compound & symmetry & system & method & remark & result \\
\hline
amorphous HfO$_{2}$ film on amorphous Al$_{2}$O$_{3}$ & - & Hf atom (bonded to 6 O at 1.92 to 2.23 Å; 3.0 Å from the defect's centre; 5.9 Å into the amorphous HfO2 from the other interface) at interstitial H (charge +1; 4.7 Å into the amorphous HfO2 from the interface) in a stack & PBEsol ΔSCF on HSE06 geometries & atoms' shifts narrowly missed their lab check; one small model of the interface; the frozen core made Hf's shifts 21% too large in test molecules & Hf 4f XPS peak shift toward higher binding energy from the average position inside the amorphous HfO$_{2}$ before the defect is introduced -0.15 eV; Hf 4f initial-state shift with respect to the average binding energy in the interior of the amorphous HfO$_{2}$ without the defect -0.23 eV; ΔBE(Hf 4f), final-state component, w.r.t. avg. BE inside defect-free a-HfO$_{2}$ 0.08 eV \\
Co on Si's site near the interface of pseudomorphic Si0.75Ge0.25 on Si(001) & - & 2.1 Å into the Si0.75Ge0.25 from interface 1, at a site bonded to 4 Si & HSE06 & one site in one model; this method missed its lab check & isotropic hyperfine coupling constant A$_{iso}$ of the 59Co nucleus with the most spin density, charge state 0 -203.9 MHz \\
rutile titanium(IV) oxide & - & Fe substitutional on Ti, charge -1, spin 5/2, about D2h symmetry, nucleus: O with 2 Ti at 1.90 to 1.91 Å and 1 Fe at 2.02 Å, 2.02 Å from the atom with the most spin, mean of 2 alike & DD-PBE0 on HSE06 geometries & - & a$_{iso}$(¹⁷O) -11.8 MHz; ¹⁷O anisotropic HFCC A$_{aniso}$ (A∥ = A$_{iso}$ + 2A_aniso) -1.63 MHz; C$_{Q}$(¹⁷O) -2.04 MHz; net unpaired spin inside the atomic Voronoi polyhedron 0.080 electrons \\
Zn$_{2}$SnO$_{4}$ (P$_{4122}$) with 25% Ce substitution for Sn (3.1×10²¹ cm⁻³) & - & neutral dopants on a regular lattice, r2SCAN cell of the dopant-free crystal, SOC off & r2SCAN & not checked against measurements & mean energy of the Ce f level in the conduction band (above the valence band edge) 2.73 eV; bottom of the Ce f level in the conduction band (above the valence band edge) 2.29 eV; top of the Ce f level in the conduction band (above the valence band edge) 3.36 eV; filling of the Ce f level in the conduction band 0.0 %; share on Ce of the Ce f level in the conduction band 94 % \\
amorphous oxide of In and Ga in the atomic ratio 1:5 & - & O atom (neighbours Ga at 1.82 Å (which has 4 O), Ga at 1.83 Å (4 O), Ga at 2.08 Å (3 O); 3.13 Å from the defect) at an O vacancy holding one H (charge -1; as H on metal; the missing O was bonded to 4 Ga; nearest metals Ga at 1.4 Å, Ga at 1.8 Å, Ga at 2.3 Å, Ga at 2.5 Å and Ga at 3.3 Å) & r2SCAN & such values missed their lab check; a learned potential made the glass; it may ionize in a larger cell; metals trap two of the electrons, and in HSE06 such forms are almost never as stable as charge +1; the sign means little, as η is near 1 & ¹⁷O quadrupolar coupling constant C_Q 5.24 MHz; electric field gradient asymmetry parameter 0.88 \\
GaAs (gallium monoarsenide) & - & B substitutional on Ga adjacent to an O substitutional on As, charge -1, Cs symmetry, local vibrational mode: the 4th highest of 4 & r2SCAN & - & Δω$_{harm}$ (¹¹B→¹⁰B at defect B) 9.8 cm-1; isotopic shift in harmonic frequency when the defect's ¹⁶O is replaced by ¹⁸O -6.5 cm-1 \\
the gas-phase ligand exchange ZrCl4 + BBr3 → ZrBrCl3 + BBr2Cl & - & - & PW6B95-D3(BJ)//ωB97X-D3(BJ) & not checked against measurements & enthalpy of the singlet transition state for step 2 of 2 relative to the separated reactants at 298 K -5.9 kJ mol⁻¹ \\
clean (10$\bar{1}$0)-oriented β-Si$_{3}$N$_{4}$ surface & - & etch step SF6(g) → F (on 1 Si) + SF5 (near the surface, with no covalent bond to it), with the surface's N-Si and N-Si parted (SF6 breaking its S-F bond), 1.32 nm² surface cell & r2SCAN+rVV10 & - & slab valence band maximum (VBM) including surface states, relative to vacuum, before reaction -5.13 eV; position of the slab's lowest empty level prior to reaction, with the vacuum level set to zero -3.27 eV; outward supercell dipole with surface-bound products minus that of the starting surface 0.06 e Å \\
amorphous oxide of Ga and Zn in the atomic ratio 1:1 & - & Zn atom (bonded to 4 O; 2.53 Å from the defect) (the higher in coupling of 2 such) at an O vacancy holding two H (charge +2; as one H on metal and a hydroxyl; the missing O was bonded to 1 Ga and 2 Zn; nearest metals Ga at 1.7 Å, Zn at 2.1 Å, Zn at 2.1 Å, Zn at 2.9 Å and Zn at 3.8 Å) & LAK on r2SCAN geometries & such values missed their lab check; a learned potential made the glass & C_Q(⁶⁷Zn) -21.1 MHz \\
bond cleavage in CH$_{3}$CH$_{2}$I* yielding C$_{2}$H$_{5}$* and I* on the (0001) facet of Ru after preadsorption of 1.9 C5H4Et per nm² & - & surface cell area 1.59 nm² & r2SCAN+rVV10//rev-vdW-DF2 & the same calculation in rev-vdW-DF2 missed its lab check on clean surfaces' barriers; further bonds break past the saddle & transition-state energy relative to the adsorbed reactant 0.18 eV; E$_{TS}$ − E(separately adsorbed products) 1.76 eV \\
OH-functionalized amorphous SiO$_{2}$ at 4.1 OH/nm² & - & etch step (*O)Si(OH)3 + H2O(g) + NH3(g) → *OH + NH3(g) + Si(OH)4(g) (H2O breaking the last Si-O back bond, with NH3 as the proton's relay; once the site has reacted with 2 H2O), surface Si with pre-reaction bonds to O of 1.60, 1.61, 1.63 and 1.64 Å, of which the 1.63 Å one breaks, lateral cell area 1.45 nm² & HSE06-D3(BJ)//r2SCAN+rVV10 & one patch of a glass that a learned potential made; one site of one small amorphous model; the reference surface relaxed to a lower form; the surface is metastable, as it has a lower form & calculated band gap of the thin slab before the reaction step, including surface states 7.47 eV; slab valence band maximum (VBM) including surface states, relative to vacuum, before reaction -9.24 eV; position of the slab's lowest empty level prior to reaction, with the vacuum level set to zero -1.77 eV; calculated electronic band gap of the thin slab model at the end of the step, including surface states, with any evolved gas removed 7.36 eV; top of the slab's occupied states relative to vacuum at the end of the step, with any evolved gas removed -9.38 eV; E$_{LUMO}$ − E$_{vac}$ of the slab (after the step, any gaseous product desorbed) -2.01 eV \\
reaction Rh(C2H4)2(Cp)* → Rh(cyclo[CCHCHCHCH])(C2H4)2* + H* on Rh(211) precovered with 1.7 (Cp) per nm² & - & surface cell area 1.78 nm² & harmonic transition-state theory on RPBE//rev-vdW-DF2 & the layer rearranges into a higher form than its reference, and a lower one may exist; an adsorbate's ring lies on the surface, and has nearly left its metal; an adsorbed state may be short-lived; the search may have missed a lower arrangement of the layer; may be too fast, as any rise to the separated fragments isn't counted; the reactant is unbound in this method, so this means little & log10(k$_{f}$/s⁻¹) at 200 °C 5.3; log10(k$_{f}$/s⁻¹) at 300 °C 6.8; log10(k$_{f}$/s⁻¹) at 400 °C 7.8 \\
MoF6 adsorbed on bare monoclinic HfO2(001) & - & coverage 0.95 per nm², intact & r2SCAN+rVV10 & not checked against measurements; partly dissociated, with a bond stretched by over 18%; the surface is metastable, as it has a lower form; at best metastable, as a reacted form is lower in r2SCAN+rVV10; a bond of the surface opens & electronic adsorption energy ΔE$_{ads}$, exothermic negative -3.10 eV \\
WSi2 & I4/mmm & P trapped at a vacancy of W, P next to 7 Si and 1 W & r2SCAN & - & closest P-Si contact 2.26 Å; closest P-W contact 2.67 Å; P offset from the closest perfect-lattice W position (a vacancy) 0.73 Å \\
modified H:Si(111), 1 ML H on top Si sites plus 3.5 H per nm² & - & recoil ejection of H from the surface, single trajectory, topmost H bonded to 1 surface Si atom and given 4.112 eV of kinetic energy along the outward normal, 1.15 nm² supercell, T = 0 K & r2SCAN molecular dynamics & - & instantaneous restoring force experienced by H at time 1.98 fs 2.53 eV/Å; instantaneous restoring force experienced by H at time 4.35 fs 2.63 eV/Å; instantaneous restoring force experienced by H at time 7.54 fs 1.30 eV/Å; instantaneous restoring force experienced by H at time 11.76 fs 0.63 eV/Å; instantaneous restoring force experienced by H at time 18.93 fs 0.22 eV/Å \\
TaN & P-6m2 & Ir on N's site, rich limits set by the pure elements or spontaneous vacancies, ignoring other compounds & RPBE on r2SCAN geometries & not checked against measurements & solution energy of Ir under Ta-rich conditions, relative to bulk Ir 7.36 eV; solution energy of Ir under N-rich conditions, relative to bulk Ir 9.25 eV \\